formula, system, theory, remark, "ΔE_a,app (covered − clean), with gas-phase reference states [eV]"
reaction Ru(EtCp)(dmpd)* → Ru(dmpd)* + (EtCp)* on Ru(10-15) precovered with 1.2 (EtCp) per nm², "1.69 nm² cell, dmpd: 2,4-dimethylpentadienyl", optB88-vdW//rev-vdW-DF2, "the same calculation in rev-vdW-DF2 missed its lab check on clean surfaces' barriers; the barrier may be far too high, as the path may not begin at the reactant's lowest pose; the saddle is mainly another motion than the bond's breaking; the clean surface's value is doubtful; it binds differently on the clean surface", 1.54
reaction MoCp(CO)2(NO)* → Mo(CO)2(NO)* + (Cp)* on Mo(321) precovered with 10.8 O per nm², 1.67 nm² cell, r2SCAN+rVV10//rev-vdW-DF2, "the same calculation in rev-vdW-DF2 missed its lab check on clean surfaces' barriers; the surface itself rearranges; the layer rearranges into a higher form than its reference, and a lower one may exist; only an estimate, as no saddle converged; the clean surface's value is doubtful", 4.76